First-principles data

Mo((CH3)3CN)2(CH3NCH2)(N(CH3)2) adsorbed on Mo(321); rev-vdW-DF2 (remark: some starts fell apart, so it may be short-lived); net charge of the adsorbed species by Bader analysis -1.94 e; work function change upon adsorption at one adsorbate per 1.67 nm² -1.07 eV; highest adsorbate normal-mode frequency (harmonic approximation) 3099 cm⁻¹
AlH3(NMe3) adsorbed on Ru(0001), with a quarter layer of O in hcp hollows (2×2), coverage 0.99 per nm², intact; r2SCAN+rVV10 (remark: at best metastable, as a reacted form is lower in r2SCAN+rVV10); net charge of the adsorbed species by Bader partitioning 0.41 e; adsorption-induced work function change -1.15 eV
Rh(CO)3 adsorbed on O-precovered Rh(111) with 4.0 O atoms per nm², 1.01 nm² cell; rev-vdW-DF2 (remark: the layer rearranges into a higher form than its reference, and a lower one may exist; the search may have missed a lower arrangement of the layer); net charge of the adsorbed species by Bader analysis -0.39 e; work function change upon adsorption, ΔΦ 0.12 eV; highest adsorbate normal-mode frequency (harmonic approximation) 1840 cm⁻¹
AlClI3 adsorbed on the Al-terminated θ-CuAl2(001) surface; rev-vdW-DF2 (remark: an adsorbate has partly split; some starts fell apart, so it may be short-lived); net charge of the adsorbed species by Bader analysis -1.64 e; work function change upon adsorption at one adsorbate per 1.46 nm² 0.80 eV; highest adsorbate normal-mode frequency (harmonic approximation) 355 cm⁻¹
trifluoroacetylacetone (enol) adsorbed on hydroxylated anatase TiO2(001), with 4.7 terminal OH per nm², coverage 0.78 per nm², intact; r2SCAN+rVV10 (remark: the real surface's reconstruction is left out); net charge of the adsorbed species by Bader partitioning 0.04 e; vacuum level shift ΔE_vac due to adsorption -0.53 eV
CH2CO adsorbed on Ir(111) precovered with 7.8 CO per nm², 1.03 nm² cell; rev-vdW-DF2 (remark: the layer rearranges into a higher form than its reference, and a lower one may exist); net charge of the adsorbed species by Bader analysis -0.22 e; work function change upon adsorption, ΔΦ 0.01 eV; highest adsorbate normal-mode frequency (harmonic approximation) 3021 cm⁻¹
BuSH adsorbed on TiN(111), with a full layer of O in the places of the next N, coverage 1.08 per nm², intact; r2SCAN+rVV10 (remark: an idealized termination); net charge of the adsorbed species by Bader partitioning 0.19 e; adsorption-induced work function change -1.19 eV
SiH3(NMe2) adsorbed on Si(100)-(2×1), with one H on each dimer atom, coverage 0.85 per nm², intact; r2SCAN+rVV10; net charge of the adsorbed species by Bader partitioning -0.01 e; vacuum level shift ΔE_vac due to adsorption -0.16 eV
H2O adsorbed on Si-terminated CoSi2(111) precovered with 16.1 Si per nm², 1.12 nm² cell; rev-vdW-DF2; net charge of the adsorbed species by Bader analysis -0.03 e; work function change upon adsorption, ΔΦ 0.10 eV; highest adsorbate normal-mode frequency (harmonic approximation) 3676 cm⁻¹
SiMe3(NMe2) adsorbed on amorphous SiO2 with 4.1 F per nm², coverage 0.69 per nm², intact; r2SCAN+rVV10 (remark: one small patch, and a learned potential made the glass; the surface is metastable, as it has a lower form); net charge of the adsorbed species by Bader partitioning 0.04 e; vacuum level shift ΔE_vac due to adsorption -0.14 eV
CH3C(CH)CH* on the N-terminated ε-TaN(10-11) surface; rev-vdW-DF2; net charge of the adsorbed species by Bader analysis -1.26 e; work function change upon adsorption at one adsorbate per 1.12 nm² -0.16 eV; highest adsorbate normal-mode frequency (harmonic approximation) 3033 cm⁻¹
bis(1-dimethylamino-2-methyl-2-propoxo)tin adsorbed on hydroxylated α-Al2O3(0001), with 15.3 bridging OH per nm², coverage 0.73 per nm², intact; r2SCAN+rVV10 (remark: partly dissociated, with a bond stretched by over 18%); net charge of the adsorbed species by Bader partitioning 0.01 e; vacuum level shift ΔE_vac due to adsorption 0.02 eV
SiH4 adsorbed on amorphous Si3N4 with 4.3 NH2 and 4.3 NH per nm², coverage 0.86 per nm², intact; r2SCAN+rVV10 (remark: one small patch, and a learned potential made the glass; the surface is metastable, as it has a lower form); net charge of the adsorbed species by Bader partitioning -0.02 e; vacuum level shift ΔE_vac due to adsorption 0.21 eV
AsH3 on amorphous HfO2 with 6.7 OH/nm², coverage 0.84 per nm², intact; r2SCAN+rVV10 (remark: one small patch, and a learned potential made the glass); net charge of the adsorbed species by Bader partitioning 0.04 e; vacuum level shift ΔE_vac due to adsorption -0.12 eV
Co(0001) with adsorbed CH2C(O)CHCC; rev-vdW-DF2; net charge of the adsorbed species by Bader analysis -1.36 e; work function change upon adsorption at one adsorbate per 0.85 nm² -0.29 eV; highest adsorbate normal-mode frequency (harmonic approximation) 3070 cm⁻¹
pyrrole adsorbed on a free monolayer of MoS2, coverage 0.72 per nm², intact; r2SCAN+rVV10; net charge of the adsorbed species by Bader partitioning 0.06 e; vacuum level shift ΔE_vac due to adsorption -0.13 eV